Simulation summary

Mo atom inserted into amorphous Ge₂As₃Se₅, charge state 0, averaged over the lowest-energy site in each cell
functional: r²SCAN
remark: not checked against measurements; a learned potential made the glass; the guest binds to a flaw of the glass in some cells
solution energy relative to bulk Mo: 0.17 eV
E_sol vs. isolated Mo atom: -5.45 eV

antipolar orthorhombic (Pbca) Hf0.5Zr0.5O2 with Y on 6.25% of the cation sites and H on 3.12% of the anion sites, stress-free, one quasi-random Hf15Zr15Y2O62H2 cell
functional: r2SCAN+rVV10
remark: not checked against measurements
calculated bandgap (counting any defect levels): 4.47 eV

wurtzite gallium nitride (P6₃mc, hexagonal), Be-P pair (Be_{Ga}–P_{N}), charge +1, C1 symmetry, local vibrational mode: the 3rd highest of 8, mainly a stretch of P-Be, in a phonon gap
functional: HSE06 at r2SCAN's lattice
remark: its lab check passed, but had no case like this
harmonic vibrational frequency: 516 cm⁻¹

zero-bias MIM junction of FE HfO₂(111) (Pca2_1) with Ru(0001) on both sides, 6 cation planes thick, hcp Ru strained to fit the film, abrupt single-domain model, polarization counted from cubic fluorite, with 1/2 O removed and 1/2 F added for each outermost cation at its top interface, polarized toward the top interface
functional: HSE06 band edges on the r2SCAN+rVV10 line-up
remark: this method missed its lab check
Schottky barrier for electrons Φ_Bn (P away from the contact): 2.50 eV
n-type SBH (polarization into the interface): 2.63 eV
φ_Bp at the interface where P points from the electrode into the film: 3.59 eV
hole barrier height for polarization directed toward the interface: 3.46 eV